Simulation summary

lanthanum actinium gallium nitride LaAcGaN₃ [#15]
functional: r2SCAN+rVV10
theoretical energy band gap: 2.1 eV

cesium zinc aluminum telluride CsZn₂AlTe₄ [#154]
functional: HSE06+D3
theoretical energy band gap: 2.1 eV

hafnium tantalum nitride HfTaN₃ [#161]
functional: HSE06 with spin-orbit coupling
theoretical energy band gap: 2.7 eV

cesium scandium thorium selenide Cs₃Sc₈Th₃Se₁₆ [#166]
functional: r2SCAN
theoretical energy band gap: 0.0 eV

silver copper tantalum telluride AgCu₂TaTe₄ [#111]
functional: HSE06 with spin-orbit coupling
theoretical energy band gap: 1.6 eV

barium tin oxide Ba₄Sn₃O₁₀ [#64]
functional: HSE06
theoretical energy band gap: 4.7 eV

lead zinc aluminum oxide PbZn₇Al₁₆O₃₂ [#215]
functional: HSE06
theoretical energy band gap: 3.6 eV

Si₉C₉F [#164]
functional: r2SCAN+rVV10
theoretical energy band gap: 1.6 eV

niobium telluride Nb₅Te₄ [#87]
functional: r2SCAN
theoretical energy band gap: 0.0 eV

bismuth gallium oxide BiGaO₃ [#99]
functional: HSE06
theoretical energy band gap: 3.0 eV

magnesium cobalt oxide Mg₆CoO₇ [#148]
functional: HSE06
theoretical energy band gap: 4.5 eV

magnesium mercury zinc oxide Mg₂₄HgZn₇O₃₂ [#123]
functional: r2SCAN
theoretical energy band gap: 1.6 eV

sodium gold oxide Na₃AuO₂ [#72]
functional: evGW0
theoretical energy band gap: 3.5 eV

Si₃C₅ [#215]
functional: HSE06
theoretical energy band gap: 2.3 eV

LuAlS3 [P-3m1]
functional: G0W0 with spin-orbit coupling
theoretical energy band gap: 2.8 eV

HgCd₂O₂(OH)Cl [#12]
functional: HSE06
theoretical energy band gap: 2.4 eV